amorphous HfO2 with 6.7 OH per nm², reaction HfCl4 → HfCl3* + Cl* at a full inhibitor layer of 1-hexyne (bound by BuCCH + OH* → C6H9* + H2O; 5.0 per nm²), less one molecule per cell,, 1.19 nm² cell, gas at 10 Pa | transition-state theory on rev-vdW-DF2//r²SCAN+rVV10 (remark: not checked against measurements; from a constrained structure, not a true saddle; one patch of a glass that a learned potential made; the top may be a constrained point on the way into the layer; with estimated vibrations) | lg(k/s⁻¹) for the reaction starting from the adsorbed state, 250 °C 7.1
bare (110) face of tungsten, reaction [C4H9S]* + Hf(NEtMe)4 → NEtMe* + [C4H9S]Hf(NEtMe)3 (Hf(NEtMe)4 = tetrakis(ethylmethylamido)hafnium) at a full inhibitor layer of butanethiol (bound by BuSH → C4H9S* + ½ H2; 6.1 per nm²), 1.48 nm² supercell, gas pressure 10 Pa | transition-state theory on optB88-vdW//r²SCAN+rVV10 (remark: not checked against measurements; an inhibitor lifts off the surface, over an unknown barrier; from a constrained structure, not a true saddle; with estimated vibrations) | lg(k/s⁻¹) for the reaction starting from the adsorbed state, 250 °C -79.3
bare Mo(110), reaction [C5H7O2]* + Ru(tmm)(CO)3 → [C5H7O2]Ru(tmm)(CO)2* + CO (Ru(tmm)(CO)3 = tricarbonyl(trimethylenemethane)ruthenium) at a full inhibitor layer of acetylacetone (enol) (bound by Hacac → C5H7O2* + ½ H2; 3.3 per nm²), less one molecule per cell,, 1.54 nm² cell, gas at 10 Pa | transition-state theory on optB88-vdW//r²SCAN+rVV10 (remark: not checked against measurements; from a constrained structure, not a true saddle; the constraint may raise the top; with estimated vibrations) | lg(k/s⁻¹) for the reaction starting from the adsorbed state, 250 °C -1.2
dimerized Si(100)-(2×1) slab bearing one OH per dimer along one side of the row and one H per dimer along the other, reaction O-H* + Hf(MeCp)2Me(OMe) → O-Hf(MeCp)2(OMe)* + CH4 (Hf(MeCp)2Me(OMe) = methoxo(methyl)bis(methylcyclopentadienyl)hafnium), 1.18 nm² supercell, gas pressure 10 Pa | transition-state theory on ωB97M-V//r²SCAN+rVV10 (remark: r2SCAN+rVV10 missed its lab check on sticking probabilities; with estimated vibrations) | lg(k/s⁻¹) for the reaction starting from the adsorbed state, 250 °C 5.1
amorphous WO3 with an OH density of 4.1 nm⁻², as a model of native W oxide, reaction O-[C6H11]* + MoO2Cl2 → O-MoOCl2(O[C6H11])* at a full inhibitor layer of 3-hexyne (bound by hexyne + H* → C6H11*; 2.7 per nm²), 1.46 nm² supercell, gas pressure 10 Pa | transition-state theory on HSE06-D3(BJ)//r²SCAN+rVV10 (remark: not checked against measurements; a surface atom is drawn up, over an unknown barrier; from a constrained structure, not a true saddle; its electronic state is in doubt; one patch of a glass that a learned potential made; with estimated vibrations) | lg(k/s⁻¹) for the reaction starting from the adsorbed state, 400 °C -4.7
methylated amorphous SiO2 (a model of SiOCH), with 2.8 Si-CH3 and 1.4 OH per nm², reaction Ru(tmm)(CO)3 → Ru(tmm)(CO)2* + CO (Ru(tmm)(CO)3 = tricarbonyl(trimethylenemethane)ruthenium) at a full inhibitor layer of (3-aminopropyl)triethoxysilane (bound by APTES + H* → SiC7H18NO2* + C2H6O; 0.7 per nm²), 1.45 nm² cell, gas at 10 Pa | transition-state theory on optB88-vdW//r²SCAN+rVV10 (remark: not checked against measurements; one patch of a glass that a learned potential made; the slab may have a lower form; with estimated vibrations) | lg(k/s⁻¹) for the reaction starting from the adsorbed state, 250 °C -4.4
TiN(111) with a full monolayer of O at the next-layer N lattice sites and 1/3 ML H bonded to O, reaction O-[C6H11]* + HfCl4 → O-HfCl3* + [C6H11]Cl at a full inhibitor layer of 3-hexyne (bound by hexyne + H* → C6H11*; 3.1 per nm²), 1.62 nm² supercell, gas pressure 10 Pa | transition-state theory on optB88-vdW//r²SCAN+rVV10 (remark: not checked against measurements; from a constrained structure, not a true saddle; with estimated vibrations) | lg(k/s⁻¹) for the reaction starting from the adsorbed state, 250 °C -31.5
product state of O-H* + Mo(PhEt)2 → O-Mo(PhEt)(PhEt·H)* on a-Al2O3 at 7.2 OH nm⁻², reaction Mo(PhEt)(PhEt·H)* + H2 → Mo(PhEt·H)(H2)* + PhEt, 2.22 nm² supercell, gas pressure 10 Pa | transition-state theory on rev-vdW-DF2//r²SCAN+rVV10 (remark: not checked against measurements; a lower path may exist; one patch of a glass that a learned potential made; the slab has a lower form; with estimated vibrations) | lg(k/s⁻¹) for the reaction starting from the adsorbed state, 250 °C -0.3
distorted cubic TaN(100), bare, reaction HfCl4 → HfCl3* + Cl* at a full inhibitor layer of acetic acid (bound by AcOH → C2H3O2* + ½ H2; 5.2 per nm²), 1.54 nm² supercell, gas pressure 10 Pa | transition-state theory on rev-vdW-DF2//r²SCAN+rVV10 (remark: not checked against measurements; its electronic state is in doubt; the ideal slab's distortion is peculiar to this cell; with estimated vibrations) | lg(k/s⁻¹) for the reaction starting from the adsorbed state, 250 °C -8.5
bare (111) face of copper, reaction Cu(hfac)2 → Cu(hfac)* + hfac* (Cu(hfac)2 = bis(hexafluoroacetylacetonato)copper) at a full inhibitor layer of butanethiol (bound by BuSH → C4H9S* + ½ H2; 6.1 per nm²), 1.48 nm² supercell, gas pressure 10 Pa | transition-state theory on optB88-vdW//r²SCAN+rVV10 (remark: not checked against measurements; a surface atom is drawn up, over an unknown barrier; from a constrained structure, not a true saddle; with estimated vibrations) | lg(k/s⁻¹) for the reaction starting from the adsorbed state, 250 °C -5.2
amorphous Si3N4 surface with 4.3 NH2 nm⁻² and 4.3 NH nm⁻², reaction N-H* + Ru(tmm)(CO)3 → N-Ru(CO)3(tmm·H)* (Ru(tmm)(CO)3 = tricarbonyl(trimethylenemethane)ruthenium) at a full inhibitor layer of octylphosphonic acid (bound by OctPO3H2 + NH2* → PC8H18O3* + NH3; 4.3 per nm²), less one molecule per cell,, 1.16 nm² supercell, gas pressure 10 Pa | transition-state theory on ωB97M-V//r²SCAN+rVV10 (remark: not checked against measurements; a lower path may exist; energies may be too low, as the slab itself rearranged; from a constrained structure, not a true saddle; its edge-sharing tetrahedra may be unusually reactive; one patch of a glass that a learned potential made; the reference layer relaxed to a lower form; the slab has a lower form; with estimated vibrations) | lg(k/s⁻¹) for the reaction starting from the adsorbed state, 250 °C -44.4
bare (0001) face of ruthenium, reaction [C5H14NSi]* + Ru(acac)3 → acac* + [C5H14NSi]Ru(acac)2* (Ru(acac)3 = tris(acetylacetonato)ruthenium) at a full inhibitor layer of (dimethylamino)trimethylsilane (bound by SiMe3(NMe2) → SiC5H14N* + ½ H2; 1.9 per nm²), 1.57 nm² supercell, gas pressure 10 Pa | transition-state theory on optB88-vdW//r²SCAN+rVV10 (remark: not checked against measurements; from a constrained structure, not a true saddle; with estimated vibrations) | lg(k/s⁻¹) for the reaction starting from the adsorbed state, 250 °C -26.3
a-TiO2 at 4.1 OH nm⁻² with surface-bound O-MoO2(acac)* from the MoO2(acac)2 + O-H* ligand-exchange step with Hacac elimination, reaction MoO2(acac)* + H2 → MoHO(OH)(acac)*, 1.46 nm² supercell, gas pressure 10 Pa | transition-state theory on rev-vdW-DF2//r²SCAN+rVV10 (remark: not checked against measurements; one patch of a glass that a learned potential made; the precursor's own reaction is doubtful; with estimated vibrations) | lg(k/s⁻¹) for the reaction starting from the adsorbed state, 250 °C -5.7
model native oxide of Mo: a-MoO3, 4.1 OH nm⁻², reaction O-[C4H12NSi]* + Ru(EtCp)2 → O-Ru(EtCp)* + [C4H12NSi]EtCp (Ru(EtCp)2 = bis(ethylcyclopentadienyl)ruthenium) at a full inhibitor layer of bis(dimethylamino)dimethylsilane (bound by SiMe2(NMe2)2 + H* → SiC4H12N* + C2H7N; 2.0 per nm²), less one molecule per cell,, 1.46 nm² supercell, gas pressure 10 Pa | transition-state theory on optB88-vdW//r²SCAN+rVV10 (remark: not checked against measurements; from a constrained structure, not a true saddle; its electronic state is in doubt; one patch of a glass that a learned potential made; the adsorbed precursor is ionized, so this holds only at about one per cell; with estimated vibrations) | lg(k/s⁻¹) for the reaction starting from the adsorbed state, 250 °C -19.6